Q: What does ωB97X-D3(BJ) give for gaseous InCl2(NiPr2)⁻ (doublet, anion of: dichloro(diisopropylamido)indium)?
A: The net atomic charge of indium in the Hirshfeld scheme is 0.27 e, the charge on each chlorine atom by Hirshfeld partitioning is -0.42 e, the Hirshfeld charge on the diisopropylamido ligand is -0.43 e, the unpaired spin population on indium from Hirshfeld analysis is 0.64, the Hirshfeld atomic spin population of each Cl is 0.09 and the Hirshfeld spin population on the diisopropylamido ligand is 0.17.

Q: What does ωB97X-D3(BJ) give for gaseous InMe2(GeH3)⁻ (doublet, anion of: (germyl)dimethylindium)?
A: The net atomic charge of indium in the Hirshfeld scheme is 0.08 e, the Hirshfeld charge per methyl ligand is -0.33 e, the Hirshfeld charge on the germyl ligand is -0.41 e, the unpaired spin population on indium from Hirshfeld analysis is 0.71, the Hirshfeld spin on each CH₃ ligand is 0.08 and the Hirshfeld spin population on the germyl ligand is 0.13.

Q: What does ωB97X-D3(BJ) give for gaseous InMe2(PH3)⁻ (singlet, in loosely held pieces, anion of: dimethyl(phosphine)indium)?
A: The net atomic charge of indium in the Hirshfeld scheme is -0.17 e.

Q: What does ωB97X-D3(BJ) give for gaseous InF3(SMe2)⁺ (doublet, in loosely held pieces, cation of: (dimethyl sulfide)trifluoroindium)?
A: The net atomic charge of indium in the Hirshfeld scheme is 1.03 e, the minimum Hirshfeld charge on a single F atom is -0.31 e, the highest Hirshfeld charge on any F atom is -0.28 e, the unpaired spin population on indium from Hirshfeld analysis is 0.01, the lowest Hirshfeld spin population among the fluorine atoms is 0.00 and the maximum Hirshfeld net spin (α − β) at any one fluorine centre is 0.06.

Task: estimate the ωB97X-D3(BJ) result for gaseous InMe2(SH)⁻ (doublet, anion of: dimethyl(sulfanyl)indium).
Answer: net atomic charge of indium in the Hirshfeld scheme 0.11 e, Hirshfeld charge per methyl ligand -0.34 e, Hirshfeld partial charge of the hydrosulfido ligand -0.43 e, unpaired spin population on indium from Hirshfeld analysis 0.71, Hirshfeld spin on each CH₃ ligand 0.11 and Hirshfeld spin population on the sulfanyl ligand 0.08

Task: estimate the ωB97X-D3(BJ) result for gaseous InF (name: indium monofluoride).
Answer: net atomic charge of indium in the Hirshfeld scheme 0.42 e and net atomic charge of fluorine in the Hirshfeld scheme -0.42 e

Task: estimate the ωB97X-D3(BJ) result for gaseous InMe2(dmae)⁺ (doublet, cation of: (2-dimethylaminoethoxo)dimethylindium).
Answer: net atomic charge of indium in the Hirshfeld scheme 0.63 e, Hirshfeld charge per methyl ligand -0.09 e, Hirshfeld charge on the 2-dimethylaminoethoxo ligand 0.56 e, unpaired spin population on indium from Hirshfeld analysis 0.01, Hirshfeld spin on each CH₃ ligand 0.01 and Hirshfeld spin population on the 2-dimethylaminoethoxo ligand 0.97

Task: estimate the ωB97X-D3(BJ) result for gaseous InMe2(OSiH3) (name: dimethyl(siloxo)indium).
Answer: net atomic charge of indium in the Hirshfeld scheme 0.69 e, Hirshfeld charge per methyl ligand -0.14 e and Hirshfeld charge on the siloxo ligand -0.41 e